First-principles data

Compound, Space group, System, Theory, Result
NbNi2, P63/mmc, -, HSE06, calculated E_gap 0.00 eV
W3Rh5, Amm2, "neutral W vacancy (site 2 of 3), 32-atom cell, W-rich", r²SCAN+SOC, formation enthalpy 1.94 eV